DFT results

adsorbed CH₃O on the Co/Si-terminated (100) surface of CoSi, A = 1.17 nm²
functional: RPBE//rev-vdW-DF2
remark: not checked against measurements; the surface itself rearranges
average formation energy per adsorbate at a coverage of 6.8 nm⁻², relative to gas-phase CH₄, H₂O and H₂: 1.15 eV

CH₂F⁺ formation from an isolated CH₂FCH₂F molecule (e⁻ + CH₂FCH₂F → CH₂F + CH₂F⁺ + 2e⁻), parent molecule: 1,2-difluoroethane
functional: PBE0-D3(BJ)//ωB97X-D3(BJ)
reaction threshold energy from thermochemistry at 0 K: 12.94 eV

Sr₂TiO₄ in the Ruddlesden-Popper structure, I4/mmm, zero stress, ideal RP cell axes, a ≤ b
functional: PBEsol
remark: the same calculation in PBEsol on the r2SCAN+rVV10 structure missed its lab check
optical dielectric constant ε_opt (E ∥ a): 5.13
ion-clamped dielectric constant along b: 5.13
high-frequency dielectric constant along c: 4.83

sulfur–zinc neutral-atom pair in isolation, lowest state found, impact parameter b = 0, vs. Ecm
functional: scalar-relativistic ωB97M-V
remark: not checked against measurements
r_min(E = 1 eV): 1.655 Å
r_min(E = 3 eV): 1.563 Å
r_min(E = 10 eV): 1.388 Å
r_min(E = 30 eV): 1.169 Å
r_min(E = 100 eV): 0.903 Å
r_min(E = 300 eV): 0.693 Å

rutile-phase TiO₂ containing 2 Y in place of Ti and 1 vacant O site per 8 formula units, lowest-energy ordering found, (110) film commensurate with its IrO₂ substrate, monoclinic Cm, ideal rutile axes chosen so that a ≤ b, single domain, mechanically clamped response at 0 K
functional: PBEsol
remark: the same calculation in r2SCAN+rVV10 missed its lab check; the rutile cell is partly reconstructed; functionals disagree on how polar it is; for one orientation of the dopants; the cell is polar, so this may be a frozen ferroelectric's response; r2SCAN+rVV10 missed a lab check of how strain shifts anatase's soft mode; undoped rutile TiO2 comes out much too soft
induced OOP polarization at 1 MV/cm (dielectrically softer sense): 1.34 μC/cm²
dielectric energy storage density under 1 MV/cm perpendicular to the film for the softer field sign: 0.67 J/cm³

3C-SiC, nickel substitutional on silicon (NiSi), spin magnetic moments of 0 and 1 μB in charge states +2 and +1, respectively
functional: DD-r2SCAN
mass-weighted lattice relaxation ΔQ between the +2 and +1 charge states: 0.70 amu^½ Å
maximum atomic displacement between charge states +2 and +1: 0.07 Å

HfZrO₄ (Pc, no. 7), titanium substitutional on hafnium (TiHf), polar orthorhombic phase, Hf and Zr in alternate (001) planes, charge -2, spin 1, about C1 symmetry, nucleus: Hf with 7 O at 2.06 to 2.23 Å, 3.46 Å from the atom with the most spin
functional: r2SCAN on HSE06 geometries
spin density integrated over the atom's Voronoi cell: 0.011 electrons

hydrolytic cleavage of the Si-Si bond of SiH₂(OH)-Si(SiH₃)₃ in liquid water (cluster model for Si), extra explicit H2O: 3, medium: pure water, mechanism: direct with no adduct
functional: r2SCAN-D4/SMD//B3LYP-D4
remark: this method missed its lab check; the change with temperature is unreliable
log10 of the Eyring rate constant per bond (s⁻¹) in pure water at 80 °C: 1.4
log10 of the Eyring rate constant per bond (s⁻¹) in pure water at 160 °C: 2.3

fragmentation of gaseous SiClBr₃⁺ to SiClBr₂⁺ and a neutral Br atom
functional: ωB97M-V//ωB97X-D3(BJ)
remark: not checked against measurements
fragmentation energy at 0 K: 1.03 eV

step AlH₃(ad) + [Co(tmeda)Cl₂](ad) → AlH₃Cl(ad) + [Co(tmeda)Cl](ad) at the Al/Co-terminated (110) face of CoAl, tmeda: tetramethylethylenediamine
functional: harmonic transition-state theory on optB88-vdW//rev-vdW-DF2
remark: the same calculation in rev-vdW-DF2 missed its lab check on barriers; only an estimate, as no saddle converged; further bonds break past the saddle
base-10 logarithm of the per-site forward rate constant in s⁻¹ at 200 °C and unit coverages: 11.1
base-10 logarithm of the per-site forward rate constant in s⁻¹ at 300 °C and unit coverages: 11.3
base-10 logarithm of the per-site forward rate constant in s⁻¹ at 400 °C and unit coverages: 11.5
log10 of the backward rate constant in site⁻¹ s⁻¹ at 300 °C and unit coverages: 4.7

a-InGaZnO₄ cooled at a rate of 270 × 10¹² K/s, O atom (bonded to 2 Ga and 1 Zn at 1.81 to 1.97 Å), no defects, quench #8
functional: r2SCAN with semicore states
remark: such values missed their lab check; a learned potential made the glass
¹⁷O NMR quadrupolar coupling parameter C_Q: 5.07 MHz

the gas-phase reaction TiCl4 + C6H5OH → Ti(OC6H5)Cl3 + HCl, second reactant: a molecular model of a phenolic hydroxyl; surface modeled: an oxidised carbon mask, or a resist
functional: PW6B95-D3(BJ)//ωB97X-D3(BJ)
remark: not checked against measurements
ΔH_rxn at 298 K: -10.5 kJ/mol

TiCl₄/ZrN(100), clean surface, molecular adsorption, coverage 0.73 nm⁻²
functional: rev-vdW-DF2
shortest bond from adsorbate Ti to surface N: 2.02 Å

GaN, lead substitutional on gallium (PbGa), defect charge +1, conc. 1E20 cm-3, w/o free-carrier scattering, directional avg.
functional: HSE06 (partly with r2SCAN force constants) + T-matrix and Boltzmann transport
remark: the same calculation in r2SCAN missed its lab check on dopants that give free carriers; from a small supercell, whose images affect the defect strongly
κL (300 K, defect mass perturbation only): 107 W m⁻¹ K⁻¹

bare Cu2O(111), ordered monolayer of the alcohol C4H10O (R-OH → RO* + H*, R = butyl, H* on a surface anion), 4.84 molecules per nm², 3 per cell
functional: rev-vdW-DF2
remark: this kind of calculation missed its lab check; such changes were mostly too negative; a non-stoichiometric surface may be more stable; not every molecule is bonded to the surface; protons moved, so the layer isn't quite the equation's product; includes a rearrangement of the surface
work function shift ΔΦ on coating (vacuum-level step, excluding band bending): -1.68 eV

bare NiSi(010), in the setting Pnma, whose b is the shortest axis, Si atom (in H7NSi3; bonded to 3 H and N) of reacted trisilylamine (split into H7NSi3 (on Ni and Si), H (on Si) and H (on Ni)), coverage 0.89 per nm²
functional: PBEsol ΔSCF on r2SCAN+rVV10 geometries
remark: its lab check passed, but had no case like this; the thin slab distorts; the surface is metastable, as it has a lower form; other products may be lower
binding energy Eb of the silicon 2p3/2 level with respect to the Fermi energy after calibration to one experimental line: 101.15 eV
Si 2p3/2 core-level shift with respect to the substrate line: 1.38 eV